Calculated properties

PBEsol predicts that InAl2GaP2Sb2 [Pm] has a bulk modulus B of 62 GPa.
SevenNet-0+D3(BJ) (machine-learned potential) predicts that MgGa2Se3Te [P1] has a bulk modulus B of 40 GPa.